crystal; symmetry; system; method; remark; result
zinc blende BN; -; N_B center, charge -1, spin 1/2, about Cs symmetry, nucleus: B with 4 N at 1.51 to 1.59 Å, 1.51 Å from the atom with the most spin; r²SCAN on HSE06 geometries; in a test radical the isotropic part was over 25% off the all-electron value; "¹¹B Fermi contact term A_iso -7.29 MHz; b(¹¹B) (A∥ = a + 2b) 2.16 MHz"
2H-AlN; -; B_Al–S_N pair, charge 0, spin 1/2, about Cs symmetry, nucleus: B with 3 N at 1.60 to 1.61 Å, part of the defect and with the most spin; DD-PBE0 on HSE06 geometries; this charge is never the stable one; "¹¹B Fermi contact term A_iso 88.7 MHz; b(¹¹B) (A∥ = a + 2b) 33.3 MHz; e²qQ/h for ¹¹B 0.12 MHz; N↑ − N↓ in the atom's Voronoi cell 0.472 electrons"
4H-SiC; -; B_C–Mg_Si pair, 4H polytype, charge 0, spin 1/2, on the hexagonal site of Si and the quasi-cubic site of C, about C1 symmetry, nucleus: B with 3 Si at 1.93 Å and 1 Mg at 2.29 Å, part of the defect, 3.6 Å from the atom with the most spin; DD-PBE0 on HSE06 geometries; this charge is never the stable one; "¹¹B Fermi contact term A_iso -3.16 MHz; b(¹¹B) (A∥ = a + 2b) 2.69 MHz; e²qQ/h for ¹¹B 5.19 MHz; N↑ − N↓ in the atom's Voronoi cell 0.016 electrons"
beta-Si₃N₄; P6₃/m; Al_Si–B_Si pair, charge -1, spin 1/2, about Cs symmetry, nucleus: B with 4 N at 1.59 to 1.63 Å, part of the defect, 1.63 Å from the atom with the most spin; HSE06; in a test radical the isotropic part was over 25% off the all-electron value; "¹¹B Fermi contact term A_iso -18.6 MHz; b(¹¹B) (A∥ = a + 2b) 2.17 MHz"